Relaxed structures from a DFT study of Si2Cl6 adsorbed on Si-terminated PtSi(011) (axes b < a < c) precovered with 3.8 CH3 per nm²

They can include metastable forms and reference structures, such as a clean host or a free molecule. Learned potentials proposed many of the starting structures, and made any amorphous part.

A slab (C6Cl6H18Pt48Si50), relaxed in rev-vdW-DF2 with the first 48 atoms held:
128
Lattice="13.2958 0 0 -5.9615 11.8844 0 0 0 27.5" pbc="T T F"
Si 6.135 1.099 6
Si 12.101 1.52 6
Si 1.321 4.07 6
Si 7.286 4.491 6
Si -3.494 7.041 6
Si 2.472 7.462 6
Si 4.988 10.012 6
Si -2.342 10.433 6
Pt 3.877 0.831 6.859
Pt 8.06 2.352 6.859
Pt -0.938 3.802 6.859
Pt 3.245 5.323 6.859
Pt 7.544 6.773 6.859
Pt -1.569 8.294 6.859
Pt 2.729 9.744 6.859
Pt 6.912 11.265 6.859
Pt 10.164 0.376 7.21
Pt 1.167 1.826 7.21
Pt 5.35 3.347 7.21
Pt 9.648 4.797 7.21
Pt 0.535 6.318 7.21
Pt 4.834 7.768 7.21
Pt -4.279 9.289 7.21
Pt 0.019 10.739 7.21
Si 7.906 0.108 8.069
Si 10.422 2.658 8.069
Si 3.091 3.079 8.069
Si 5.607 5.629 8.069
Si -1.723 6.051 8.069
Si 0.793 8.601 8.069
Si 6.758 9.022 8.069
Si -4.021 11.572 8.069
Si 4.608 0.151 9.099
Si 7.124 2.701 9.099
Si -0.206 3.122 9.099
Si 2.31 5.672 9.099
Si 8.275 6.093 9.099
Si -2.505 8.643 9.099
Si 3.461 9.065 9.099
Si 5.977 11.615 9.099
Pt 0.567 0.984 9.958
Pt 4.866 2.433 9.958
Pt 9.049 3.955 9.958
Pt 0.051 5.405 9.958
Pt 4.234 6.926 9.958
Pt 8.533 8.376 9.958
Pt -0.58 9.897 9.958
Pt 3.719 11.347 9.958
Pt 6.949 0.466 10.252
Pt 11.186 1.959 10.268
Pt 2.121 3.447 10.266
Pt 6.359 4.935 10.252
Pt -2.687 6.416 10.273
Pt 1.554 7.899 10.269
Pt 5.793 9.391 10.274
Pt -3.266 10.873 10.271
Si 2.844 1.303 11.082
Si 8.952 1.623 11.085
Si -1.961 4.269 11.086
Si 4.115 4.621 11.11
Si 6.496 7.243 11.09
Si -0.687 7.587 11.086
Si 1.709 10.207 11.11
Si 7.79 10.558 11.085
Si -0.441 1.195 12.302
Si 5.488 1.627 12.28
Si 8.063 4.16 12.289
Si 0.708 4.603 12.306
Si 3.224 7.157 12.297
Si 9.186 7.563 12.297
Si -1.612 10.103 12.287
Si 4.363 10.541 12.295
Pt 5.712 3.926 13.009
Pt 0.362 11.318 13
Pt 10.516 0.96 13.095
Pt 7.814 1.861 13.143
Pt 1.539 2.402 13.07
Pt 10.03 5.359 13.077
Pt 7.231 6.332 13.144
Pt 0.881 6.911 13.067
Pt 5.205 8.346 13.093
Pt -3.944 9.873 13.068
Pt 3.544 0.408 13.167
Pt -1.246 3.374 13.166
Pt 3.013 4.869 13.214
Pt -1.803 7.813 13.169
Pt 2.419 9.328 13.212
Pt 6.674 10.794 13.168
Si 1.283 0.155 14.145
Si 3.802 2.718 14.128
Si 9.773 3.112 14.131
Si -1.003 5.67 14.143
Si 4.959 6.088 14.126
Si 7.473 8.642 14.131
Si 0.134 9.083 14.124
Si 2.633 11.607 14.13
C 7.85 8.274 15.944
C -0.296 9.415 15.931
C 0.893 0.406 15.973
C 4.249 2.55 15.955
C 9.307 3.252 15.955
H 8.309 3.707 16.048
H 0.403 4.9 16.031
C -0.586 5.378 15.961
H 8.738 7.628 16.001
H -1.274 9.917 15.978
H -0.031 0.994 16.075
H 5.05 1.806 16.08
H 4.603 3.524 16.327
H 9.283 2.248 16.407
H -1.328 4.72 16.434
H 6.998 7.754 16.406
H 0.466 10.072 16.376
H 1.714 0.95 16.461
H 3.377 2.241 16.549
H 10.027 3.877 16.502
H -0.555 6.33 16.512
H -0.346 8.483 16.512
H 8.051 9.2 16.503
H -5.206 11.328 16.487
Cl 2.572 7.356 16.681
Cl 5.099 10.555 16.672
Cl 2.298 11.314 18.324
Si 3.469 7.904 18.434
Si 4.011 10.182 18.363
Cl 5.194 6.815 18.675
Cl 2.209 7.544 20.01
Cl 5.105 10.675 20.025

A slab (C6Cl6H18Pt48Si50), relaxed in rev-vdW-DF2 with the first 48 atoms held:
128
Lattice="13.2958 0 0 -5.9615 11.8844 0 0 0 27.5" pbc="T T F"
Si 6.135 1.099 6
Si 12.101 1.52 6
Si 1.321 4.07 6
Si 7.286 4.491 6
Si -3.494 7.041 6
Si 2.472 7.462 6
Si 4.988 10.012 6
Si -2.342 10.433 6
Pt 3.877 0.831 6.859
Pt 8.06 2.352 6.859
Pt -0.938 3.802 6.859
Pt 3.245 5.323 6.859
Pt 7.544 6.773 6.859
Pt -1.569 8.294 6.859
Pt 2.729 9.744 6.859
Pt 6.912 11.265 6.859
Pt 10.164 0.376 7.21
Pt 1.167 1.826 7.21
Pt 5.35 3.347 7.21
Pt 9.648 4.797 7.21
Pt 0.535 6.318 7.21
Pt 4.834 7.768 7.21
Pt -4.279 9.289 7.21
Pt 0.019 10.739 7.21
Si 7.906 0.108 8.069
Si 10.422 2.658 8.069
Si 3.091 3.079 8.069
Si 5.607 5.629 8.069
Si -1.723 6.051 8.069
Si 0.793 8.601 8.069
Si 6.758 9.022 8.069
Si -4.021 11.572 8.069
Si 4.608 0.151 9.099
Si 7.124 2.701 9.099
Si -0.206 3.122 9.099
Si 2.31 5.672 9.099
Si 8.275 6.093 9.099
Si -2.505 8.643 9.099
Si 3.461 9.065 9.099
Si 5.977 11.615 9.099
Pt 0.567 0.984 9.958
Pt 4.866 2.433 9.958
Pt 9.049 3.955 9.958
Pt 0.051 5.405 9.958
Pt 4.234 6.926 9.958
Pt 8.533 8.376 9.958
Pt -0.58 9.897 9.958
Pt 3.719 11.347 9.958
Pt 6.949 0.466 10.252
Pt 11.186 1.959 10.268
Pt 2.121 3.447 10.266
Pt 6.359 4.935 10.252
Pt -2.687 6.416 10.273
Pt 1.554 7.899 10.269
Pt 5.793 9.391 10.275
Pt -3.266 10.873 10.271
Si 2.844 1.303 11.081
Si 8.952 1.623 11.086
Si -1.961 4.269 11.086
Si 4.115 4.621 11.11
Si 6.496 7.243 11.09
Si -0.687 7.587 11.085
Si 1.709 10.207 11.109
Si 7.79 10.558 11.085
Si -0.441 1.196 12.302
Si 5.489 1.628 12.28
Si 8.062 4.161 12.289
Si 0.708 4.603 12.306
Si 3.224 7.158 12.297
Si 9.186 7.564 12.297
Si -1.612 10.103 12.287
Si 4.363 10.542 12.295
Pt 5.712 3.926 13.009
Pt 0.362 11.319 13.001
Pt 10.516 0.961 13.095
Pt 7.814 1.861 13.143
Pt 1.54 2.403 13.07
Pt 10.03 5.36 13.076
Pt 7.23 6.333 13.145
Pt 0.881 6.912 13.066
Pt 5.205 8.347 13.093
Pt -3.944 9.873 13.068
Pt 3.544 0.408 13.166
Pt -1.245 3.375 13.166
Pt 3.013 4.87 13.214
Pt -1.803 7.813 13.169
Pt 2.419 9.328 13.212
Pt 6.674 10.796 13.169
Si 1.285 0.154 14.145
Si 3.802 2.719 14.128
Si 9.773 3.114 14.131
Si -1.003 5.67 14.143
Si 4.958 6.089 14.127
Si 7.473 8.643 14.131
Si 0.134 9.083 14.124
Si 2.633 11.608 14.129
C 7.846 8.277 15.945
C -0.293 9.412 15.932
C 0.911 0.403 15.977
C 4.241 2.554 15.957
C 9.31 3.258 15.956
H 8.307 3.701 16.048
H 0.431 4.972 16.037
C -0.587 5.382 15.962
H 8.728 7.621 16.005
H -1.281 9.896 15.983
H 0.021 1.04 16.089
H 4.998 1.769 16.097
H 4.648 3.513 16.314
H 9.299 2.256 16.414
H -1.286 4.667 16.418
H 6.988 7.766 16.408
H 0.459 10.084 16.372
H 1.763 0.894 16.468
H 10.023 3.897 16.496
H -0.629 6.326 16.525
H -0.321 8.48 16.515
H 8.056 9.201 16.502
H -5.241 11.329 16.479
H 3.351 2.305 16.553
Cl 2.592 7.392 16.69
Cl 5.104 10.6 16.668
Cl 2.293 11.367 18.299
Si 3.472 7.96 18.445
Si 4.008 10.239 18.357
Cl 5.199 6.881 18.712
Cl 2.2 7.613 20.015
Cl 5.093 10.749 20.02

A slab (C6Cl6H18Pt48Si50), relaxed in rev-vdW-DF2 with the first 48 atoms held:
128
Lattice="13.2958 0 0 -5.9615 11.8844 0 0 0 27.5" pbc="T T F"
Si 6.135 1.099 6
Si 12.101 1.52 6
Si 1.321 4.07 6
Si 7.286 4.491 6
Si -3.494 7.041 6
Si 2.472 7.462 6
Si 4.988 10.012 6
Si -2.342 10.433 6
Pt 3.877 0.831 6.859
Pt 8.06 2.352 6.859
Pt -0.938 3.802 6.859
Pt 3.245 5.323 6.859
Pt 7.544 6.773 6.859
Pt -1.569 8.294 6.859
Pt 2.729 9.744 6.859
Pt 6.912 11.265 6.859
Pt 10.164 0.376 7.21
Pt 1.167 1.826 7.21
Pt 5.35 3.347 7.21
Pt 9.648 4.797 7.21
Pt 0.535 6.318 7.21
Pt 4.834 7.768 7.21
Pt -4.279 9.289 7.21
Pt 0.019 10.739 7.21
Si 7.906 0.108 8.069
Si 10.422 2.658 8.069
Si 3.091 3.079 8.069
Si 5.607 5.629 8.069
Si -1.723 6.051 8.069
Si 0.793 8.601 8.069
Si 6.758 9.022 8.069
Si -4.021 11.572 8.069
Si 4.608 0.151 9.099
Si 7.124 2.701 9.099
Si -0.206 3.122 9.099
Si 2.31 5.672 9.099
Si 8.275 6.093 9.099
Si -2.505 8.643 9.099
Si 3.461 9.065 9.099
Si 5.977 11.615 9.099
Pt 0.567 0.984 9.958
Pt 4.866 2.433 9.958
Pt 9.049 3.955 9.958
Pt 0.051 5.405 9.958
Pt 4.234 6.926 9.958
Pt 8.533 8.376 9.958
Pt -0.58 9.897 9.958
Pt 3.719 11.347 9.958
Pt 6.94 0.471 10.267
Pt 11.181 1.957 10.264
Pt 2.133 3.442 10.258
Pt 6.357 4.933 10.255
Pt -2.689 6.418 10.265
Pt 1.553 7.904 10.272
Pt 5.791 9.39 10.27
Pt -3.26 10.87 10.27
Si 2.852 1.298 11.116
Si 8.941 1.641 11.073
Si -1.964 4.271 11.076
Si 4.123 4.606 11.119
Si 6.498 7.241 11.088
Si -0.691 7.588 11.084
Si 1.704 10.212 11.083
Si 7.794 10.556 11.085
Si -0.449 1.193 12.285
Si 5.515 1.614 12.277
Si 8.062 4.15 12.294
Si 0.693 4.611 12.304
Si 3.218 7.139 12.286
Si 9.179 7.57 12.292
Si -1.603 10.119 12.305
Si 4.36 10.526 12.303
Pt 1.524 2.409 13.029
Pt 5.73 3.92 13.019
Pt 0.393 11.3 13.05
Pt 10.508 0.95 13.057
Pt 10.024 5.363 13.064
Pt 7.236 6.334 13.147
Pt 0.867 6.913 13.065
Pt 5.202 8.338 13.093
Pt -3.944 9.879 13.074
Pt 3.57 0.413 13.213
Pt 7.83 1.856 13.152
Pt -1.264 3.372 13.152
Pt 2.999 4.846 13.204
Pt -1.815 7.82 13.161
Pt 2.407 9.315 13.166
Pt 6.674 10.794 13.171
Si 1.29 0.163 14.128
Si 9.77 3.107 14.13
Si -1.015 5.674 14.134
Si 4.96 6.071 14.111
Si 7.462 8.642 14.132
Si 0.122 9.076 14.137
Si 2.66 11.607 14.142
Si 3.806 2.694 14.157
C -0.369 9.344 15.942
C 0.947 0.434 15.963
C 9.399 3.314 15.978
H 0.157 4.613 16.043
C -0.636 5.371 15.958
C 7.781 8.316 15.963
H -1.245 10.01 15.966
C 3.073 11.377 15.97
H -0.049 0.882 16.098
H 8.769 7.848 16.093
H 3.907 10.665 16.069
H 9.194 4.372 16.197
H 8.52 2.722 16.272
H 9.337 0.453 16.412
H 1.708 1.113 16.377
H -0.282 6.291 16.445
H 7.009 7.641 16.362
H -0.636 8.396 16.431
H -1.533 5.009 16.482
H 7.756 9.258 16.532
H 0.448 9.815 16.508
H 2.209 10.988 16.526
H -4.974 11.366 16.511
H 10.266 2.987 16.573
Cl 2.693 7.53 16.554
Cl 5.781 4.527 17.328
Cl 2.576 3.661 17.785
Si 3.433 7.072 18.406
Si 4.112 4.829 18.479
Cl 5.03 8.289 18.825
Cl 1.965 7.355 19.81
Cl 4.533 4.321 20.419

A slab (C6Cl6H18Pt48Si50), relaxed in rev-vdW-DF2 with the first 48 atoms held:
128
Lattice="13.2958 0 0 -5.9615 11.8844 0 0 0 27.5" pbc="T T F"
Si 6.135 1.099 6
Si 12.101 1.52 6
Si 1.321 4.07 6
Si 7.286 4.491 6
Si -3.494 7.041 6
Si 2.472 7.462 6
Si 4.988 10.012 6
Si -2.342 10.433 6
Pt 3.877 0.831 6.859
Pt 8.06 2.352 6.859
Pt -0.938 3.802 6.859
Pt 3.245 5.323 6.859
Pt 7.544 6.773 6.859
Pt -1.569 8.294 6.859
Pt 2.729 9.744 6.859
Pt 6.912 11.265 6.859
Pt 10.164 0.376 7.21
Pt 1.167 1.826 7.21
Pt 5.35 3.347 7.21
Pt 9.648 4.797 7.21
Pt 0.535 6.318 7.21
Pt 4.834 7.768 7.21
Pt -4.279 9.289 7.21
Pt 0.019 10.739 7.21
Si 7.906 0.108 8.069
Si 10.422 2.658 8.069
Si 3.091 3.079 8.069
Si 5.607 5.629 8.069
Si -1.723 6.051 8.069
Si 0.793 8.601 8.069
Si 6.758 9.022 8.069
Si -4.021 11.572 8.069
Si 4.608 0.151 9.099
Si 7.124 2.701 9.099
Si -0.206 3.122 9.099
Si 2.31 5.672 9.099
Si 8.275 6.093 9.099
Si -2.505 8.643 9.099
Si 3.461 9.065 9.099
Si 5.977 11.615 9.099
Pt 0.567 0.984 9.958
Pt 4.866 2.433 9.958
Pt 9.049 3.955 9.958
Pt 0.051 5.405 9.958
Pt 4.234 6.926 9.958
Pt 8.533 8.376 9.958
Pt -0.58 9.897 9.958
Pt 3.719 11.347 9.958
Pt 6.94 0.471 10.267
Pt 11.181 1.957 10.264
Pt 2.133 3.442 10.257
Pt 6.357 4.933 10.255
Pt -2.689 6.417 10.265
Pt 1.553 7.904 10.272
Pt 5.791 9.39 10.27
Pt -3.26 10.87 10.27
Si 2.851 1.298 11.116
Si 8.941 1.641 11.073
Si -1.964 4.271 11.076
Si 4.123 4.606 11.119
Si 6.498 7.241 11.088
Si -0.691 7.588 11.084
Si 1.704 10.212 11.083
Si 7.794 10.556 11.086
Si -0.449 1.194 12.285
Si 5.515 1.614 12.277
Si 8.063 4.151 12.293
Si 0.693 4.611 12.304
Si 3.218 7.139 12.286
Si 9.179 7.57 12.292
Si -1.603 10.12 12.305
Si 4.361 10.526 12.303
Pt 1.524 2.409 13.028
Pt 5.73 3.919 13.018
Pt 0.393 11.3 13.049
Pt 10.508 0.95 13.058
Pt 10.024 5.363 13.063
Pt 7.236 6.334 13.146
Pt 0.868 6.913 13.064
Pt 5.202 8.339 13.093
Pt -3.944 9.879 13.075
Pt 3.57 0.413 13.213
Pt 7.83 1.857 13.152
Pt -1.264 3.372 13.153
Pt 3 4.846 13.204
Pt -1.815 7.821 13.161
Pt 2.407 9.316 13.166
Pt 6.674 10.794 13.172
Si 1.289 0.164 14.128
Si 9.769 3.107 14.13
Si -1.015 5.675 14.133
Si 4.96 6.071 14.111
Si 7.462 8.642 14.132
Si 0.123 9.075 14.137
Si 2.659 11.609 14.142
Si 3.806 2.695 14.158
C -0.36 9.34 15.945
C 0.94 0.441 15.962
C 9.395 3.317 15.976
C -0.639 5.377 15.96
C 7.786 8.309 15.961
H -1.204 10.045 15.978
C 3.061 11.384 15.973
H -0.036 0.934 16.086
H 0.123 4.588 16.05
H 8.754 7.8 16.081
H 3.843 10.618 16.088
H 9.134 4.366 16.182
H 8.551 2.683 16.283
H 9.391 0.445 16.396
H 1.726 1.084 16.386
H -0.246 6.288 16.434
H 6.99 7.667 16.369
H -0.672 8.398 16.419
H -1.548 5.058 16.491
H 7.808 9.251 16.529
H 0.478 9.761 16.519
H 2.17 11.067 16.535
H -5.032 11.371 16.507
H 10.281 3.047 16.572
Cl 2.708 7.53 16.555
Cl 5.773 4.515 17.333
Cl 2.564 3.659 17.774
Si 3.432 7.064 18.41
Si 4.102 4.819 18.479
Cl 5.03 8.275 18.844
Cl 1.954 7.349 19.804
Cl 4.513 4.303 20.419

A slab (C6Cl6H18Pt48Si50), relaxed in rev-vdW-DF2 with the first 48 atoms held:
128
Lattice="13.2958 0 0 -5.9615 11.8844 0 0 0 27.5" pbc="T T F"
Si 6.135 1.099 6
Si 12.101 1.52 6
Si 1.321 4.07 6
Si 7.286 4.491 6
Si -3.494 7.041 6
Si 2.472 7.462 6
Si 4.988 10.012 6
Si -2.342 10.433 6
Pt 3.877 0.831 6.859
Pt 8.06 2.352 6.859
Pt -0.938 3.802 6.859
Pt 3.245 5.323 6.859
Pt 7.544 6.773 6.859
Pt -1.569 8.294 6.859
Pt 2.729 9.744 6.859
Pt 6.912 11.265 6.859
Pt 10.164 0.376 7.21
Pt 1.167 1.826 7.21
Pt 5.35 3.347 7.21
Pt 9.648 4.797 7.21
Pt 0.535 6.318 7.21
Pt 4.834 7.768 7.21
Pt -4.279 9.289 7.21
Pt 0.019 10.739 7.21
Si 7.906 0.108 8.069
Si 10.422 2.658 8.069
Si 3.091 3.079 8.069
Si 5.607 5.629 8.069
Si -1.723 6.051 8.069
Si 0.793 8.601 8.069
Si 6.758 9.022 8.069
Si -4.021 11.572 8.069
Si 4.608 0.151 9.099
Si 7.124 2.701 9.099
Si -0.206 3.122 9.099
Si 2.31 5.672 9.099
Si 8.275 6.093 9.099
Si -2.505 8.643 9.099
Si 3.461 9.065 9.099
Si 5.977 11.615 9.099
Pt 0.567 0.984 9.958
Pt 4.866 2.433 9.958
Pt 9.049 3.955 9.958
Pt 0.051 5.405 9.958
Pt 4.234 6.926 9.958
Pt 8.533 8.376 9.958
Pt -0.58 9.897 9.958
Pt 3.719 11.347 9.958
Pt 6.94 0.471 10.267
Pt 11.181 1.957 10.263
Pt 2.133 3.442 10.257
Pt 6.358 4.932 10.257
Pt -2.69 6.418 10.264
Pt 1.554 7.903 10.27
Pt 5.792 9.39 10.271
Pt -3.26 10.87 10.27
Si 2.851 1.298 11.115
Si 8.941 1.641 11.073
Si -1.964 4.271 11.074
Si 4.125 4.606 11.12
Si 6.495 7.241 11.093
Si -0.691 7.588 11.082
Si 1.705 10.212 11.081
Si 7.794 10.556 11.086
Si -0.45 1.194 12.285
Si 5.514 1.614 12.277
Si 8.059 4.151 12.293
Si 0.692 4.609 12.303
Si 3.223 7.135 12.291
Si 9.178 7.571 12.293
Si -1.602 10.12 12.305
Si 4.362 10.525 12.303
Pt 1.524 2.409 13.026
Pt 5.728 3.92 13.027
Pt 0.394 11.298 13.048
Pt 10.507 0.949 13.058
Pt 10.022 5.364 13.059
Pt 0.867 6.912 13.058
Pt 5.203 8.336 13.095
Pt -3.944 9.88 13.075
Pt 3.57 0.412 13.212
Pt 7.829 1.857 13.151
Pt -1.266 3.372 13.151
Pt 2.999 4.846 13.198
Pt 7.234 6.334 13.151
Pt -1.816 7.822 13.159
Pt 2.408 9.313 13.163
Pt 6.675 10.794 13.172
Si 1.29 0.166 14.128
Si 9.767 3.107 14.128
Si -1.019 5.677 14.127
Si 4.963 6.066 14.136
Si 7.462 8.644 14.132
Si 0.126 9.072 14.136
Si 2.659 11.607 14.139
Si 3.806 2.693 14.155
C 0.943 0.455 15.961
C 9.388 3.327 15.97
C -0.663 5.406 15.961
C 7.782 8.329 15.964
C -0.34 9.326 15.95
H -1.147 10.072 16.001
C 3.049 11.379 15.974
H -0.072 0.858 16.092
H 8.923 4.311 16.131
H -0.022 4.521 16.095
H 8.722 7.771 16.09
H 3.737 10.531 16.107
H 8.693 2.554 16.326
H 9.492 0.4 16.372
H 1.671 1.179 16.357
H -0.14 6.275 16.384
H 6.955 7.74 16.387
H -0.697 8.392 16.406
H -1.604 5.251 16.511
H 7.859 9.28 16.511
H 0.521 9.694 16.528
H 2.129 11.187 16.547
H -4.931 11.402 16.529
H 10.318 3.27 16.555
Cl 2.757 7.561 16.631
Cl 2.828 4.315 17.494
Si 3.271 6.222 18.093
Cl 5.278 6.359 18.488
Cl 0.043 6.622 19.579
Si 2.045 6.769 20.006
Cl 2.478 8.7 20.541
Cl 2.508 5.505 21.549
